Computed values

When one impact of a neutral 14 eV Ar atom on (0001) plane of graphite (polar angle of incidence 60°, impact parameters of 1.80 Å and 0.95 Å with respect to two first-layer C atoms, surface temperature 0 K, depth counted downward from the top host atom) is calculated with r2SCAN molecular dynamics (remark: one trajectory, not a mean), the distance from the projectile to its nearest atom (at 49.2 fs) is 2.22 Å, the distance from the projectile to its nearest atom (at 51.1 fs) is 2.21 Å, the distance from the projectile to its nearest atom (at 70.2 fs) is 2.73 Å, the distance from the projectile to its nearest atom (at 89.4 fs) is 2.91 Å, the distance from the projectile to its nearest atom (at 108.4 fs) is 3.45 Å and the distance from the projectile to its nearest atom (at 127.5 fs) is 3.74 Å. We ran r2SCAN molecular dynamics on one impact of a neutral 25 eV Ar atom on fluorinated monoclinic HfO2(-111), with 18.3 F per nm² (incident along the normal, aimed at a point 0.1 Å from the middle of the widest gap between the top atoms, on a line that passes 1.73 Å from F 1.0 Å above the top and 1.85 Å from F 0.3 Å above the top, slab at 0 K, depths below the host's highest atom, negative above it) (remark: one trajectory, not a mean) and found that its distance from the projectile to its nearest atom (at 39 fs) is 2.09 Å, its distance from the projectile to its nearest atom (at 48.8 fs) is 1.94 Å, its distance from the projectile to its nearest atom (at 59.2 fs) is 2.39 Å, its distance from the projectile to its nearest atom (at 69.4 fs) is 2.95 Å, its distance from the projectile to its nearest atom (at 79.7 fs) is 3.36 Å and its distance from the projectile to its nearest atom (at 90 fs) is 3.75 Å. We ran r2SCAN molecular dynamics on one impact of a neutral 6.8 eV Xe atom on bare Pt(111) surface (polar angle of incidence 45°, impact parameters of 1.08 Å and 1.87 Å with respect to two first-layer Pt atoms, surface temperature 0 K, depth counted downward from the top host atom) (remark: one trajectory, not a mean) and found that its distance from the projectile to its nearest atom (at 1.3 fs) is 4.46 Å, its distance from the projectile to its nearest atom (at 24 fs) is 3.86 Å, its distance from the projectile to its nearest atom (at 44.4 fs) is 3.35 Å, its distance from the projectile to its nearest atom (at 64.8 fs) is 2.89 Å, its distance from the projectile to its nearest atom (at 85.7 fs) is 2.55 Å and its distance from the projectile to its nearest atom (at 108.3 fs) is 2.44 Å. We ran r2SCAN molecular dynamics on one impact of a neutral 25 eV Ar atom on Si(100)-2×1 fully covered by F-Si-Si-F dimers (incident along the normal, aimed at a point 0.1 Å from the middle of the widest gap between the top atoms, on a line that passes 1.89 Å from Si 1.2 Å below the top and 0.15 Å from Si 2.5 Å below the top, slab at 0 K, depths below the host's highest atom, negative above it) (remark: one trajectory, not a mean) and found that its distance from the projectile to its nearest atom (at 1.2 fs) is 3.28 Å, its distance from the projectile to its nearest atom (at 7.1 fs) is 2.96 Å, its distance from the projectile to its nearest atom (at 13 fs) is 2.76 Å, its distance from the projectile to its nearest atom (at 18.9 fs) is 2.71 Å, its distance from the projectile to its nearest atom (at 24.9 fs) is 2.75 Å and its distance from the projectile to its nearest atom (at 31 fs) is 2.35 Å. When one impact of a neutral 15 eV He atom on bare W(100) surface (normal impact, in-plane distance from the aim point 1.19 Å for outermost-layer W and 1.11 Å for W at depth 1.5 Å, sample at 0 K, depths referenced to the topmost host atom, negative outward) is calculated with r2SCAN molecular dynamics (remark: one trajectory, not a mean), the distance from the projectile to its nearest atom (at 0.5 fs) is 3.48 Å, the distance from the projectile to its nearest atom (at 2.9 fs) is 2.88 Å, the distance from the projectile to its nearest atom (at 5.3 fs) is 2.30 Å, the distance from the projectile to its nearest atom (at 7.8 fs) is 1.78 Å, the distance from the projectile to its nearest atom (at 10.4 fs) is 1.39 Å and the distance from the projectile to its nearest atom (at 13.5 fs) is 1.49 Å. We ran r2SCAN molecular dynamics on one impact of a neutral 25 eV Ar atom on single MoS2 sheet (normal impact, aim point at in-plane distances of 1.44 and 1.89 Å from two outermost-layer S atoms, sample at 0 K, depths referenced to the topmost host atom, negative outward) (remark: one trajectory, not a mean) and found that its distance from the projectile to its nearest atom (at 1.2 fs) is 3.71 Å, its distance from the projectile to its nearest atom (at 7.1 fs) is 3.12 Å, its distance from the projectile to its nearest atom (at 13.1 fs) is 2.57 Å, its distance from the projectile to its nearest atom (at 19.2 fs) is 2.11 Å, its distance from the projectile to its nearest atom (at 26.3 fs) is 1.88 Å and its distance from the projectile to its nearest atom (at 38.3 fs) is 2.10 Å. We ran r2SCAN molecular dynamics on one impact of a neutral 25 eV Ar atom on bare Cu(111) surface (normal impact on a slab at 0 K, aimed 0.1 Å away from the topmost Cu, with a top Cu atom 0.10 Å off the incident axis and another Cu, 2.1 Å deep, 1.36 Å off it, signed depth from the topmost host atom, negative outward) (remark: one trajectory, not a mean) and found that its distance from the projectile to its nearest atom (at 46.7 fs) is 2.85 Å, its distance from the projectile to its nearest atom (at 62.3 fs) is 3.17 Å, its distance from the projectile to its nearest atom (at 78.6 fs) is 3.60 Å and its distance from the projectile to its nearest atom (at 94.9 fs) is 4.10 Å.